LaAgHgGa2 [F222, No. 22] by MACE-MPA-0 (machine-learned potential) -> maximum phonon frequency at Γ (simulation cell) 212.4 cm^-1
V3WRu2 [P4/mmm, No. 123] by r2SCAN -> D(E) averaged from about 0.2 eV below to about 0.2 eV above EF 0.923 states/eV per atom, orientationally averaged unscreened plasma frequency 3.928 eV, bare in-plane plasma frequency ωp,ab 4.109 eV, c-axis Drude plasma frequency 3.538 eV, orientationally averaged ρλ figure of merit 10.64 10⁻¹⁶ Ω m², ρλ figure of merit for basal-plane transport 9.463 10⁻¹⁶ Ω m²
Sc2S2Te [Immm, No. 71], ε_biax = +1.5% in the (100) plane by r2SCAN -> distance from S to its farthest first-shell neighbor 2.610 Å, lattice strain Δd/d0 of the (100) planes -0.790 %
LuSb2O4Cl [P4/mmm, No. 123] by HSE06 -> calculated VBM–CBM gap 1.72 eV